Simulation summary

rhombohedral Bi6TeO12 in R-3 / r2SCAN+rVV10 / modulus of rigidity 25 GPa / modulus of elasticity 68 GPa
monoclinic In2Te2S in Cc / r2SCAN+rVV10 / modulus of rigidity 15 GPa / modulus of elasticity 37 GPa
hexagonal HfSe in P-6m2 / r2SCAN+rVV10 / modulus of rigidity 85 GPa / modulus of elasticity 213 GPa
Y2MgO in R-3m / r2SCAN meta-GGA / modulus of rigidity 40 GPa / modulus of elasticity 100 GPa
orthorhombic Ca2Cu2Ga in Immm / r2SCAN meta-GGA / modulus of rigidity 29 GPa / modulus of elasticity 74 GPa
orthorhombic BaTi2O5 in Cmce / r2SCAN meta-GGA / modulus of rigidity 53 GPa / modulus of elasticity 136 GPa
monoclinic Rb2NaAu2 in C2/c / r2SCAN meta-GGA / modulus of rigidity 8 GPa / modulus of elasticity 20 GPa
Hg2NpO4 in P21/c / r2SCAN+rVV10 / modulus of rigidity 29 GPa / modulus of elasticity 74 GPa